According to r²SCAN+rVV10, a surface Ni atom (bonded to 6 Al and 4 Ni, and to Br of the adsorbate; 0.1 Å below the adsorbate-free surface's top heavy atom; one of 4 alike) beside reacted Br2 (split into 2 × Br (on Al and Ni)) on bare NiAl (110) substrate (1.08 nm⁻² coverage) (remark: other products may be lower) has a shortest bond length Ni-Al of 2.41 Å, a longest bond length Ni-Al of 2.55 Å, a shortest bond length Ni-Ni of 2.79 Å, a longest bond length Ni-Ni of 2.88 Å and a bond length Ni-Br (to the adsorbate) of 2.57 Å.